Computed values

formula	symmetry	case	functional	calculated band gap Eg [eV]
rhombohedral Ga2Al2N3P	R3m, #160	+1% biaxial strain in the (0001) plane, other dimensions held	SG4	0.00
tetragonal VNbTaO6	P4_2nm, #102	spins ferromagnetic	AM05	0.00
CaInNO	Pca21	on the lattice of CaGaNO	r2SCAN meta-GGA	1.80
orthorhombic Mo2TiVSe8	Pmm2, #25	-	PBEsol+DMFT	0.00
monoclinic Fe2P2O7	P2_1/c, #14	-	DFT-LDA	0.00
cubic TaRuCoGa	F-43m, #216	+2% biaxial strain in the (111) plane	DFT-LDA	0.00
monoclinic VZnCd2In3	C2/m, #12	-	optB86b-vdW	0.00
orthorhombic Ag12AuSb3	Fmm2, #42	-	HSE06 hybrid DFT	0.00